DFT results

Task: estimate the RPBE//rev-vdW-DF2 result for surface-bound Mo(C6H6) on silicon-terminated Mo3Si(110) (remark: the same calculation in rev-vdW-DF2 missed its lab check).
Answer: formation energy (against Mo(s), CH4(g) and H2(g)) 6.81 eV

Task: estimate the LDA + Kubo-Greenwood on PBEsol geometries result for Co20Si80 as a non-crystalline solid (rapidly cooled from the melt, vibrations excluded) (remark: the same calculation in r2SCAN missed its lab check on glasses; such Si-rich glasses come out far too low; not fully relaxed; a learned potential made the glass).
Answer: residual resistivity 196 μΩ cm